DFT results

RbCeIn2Br6 (space group No. 146) by r²SCAN+U => volume 41.1 Å^3/atom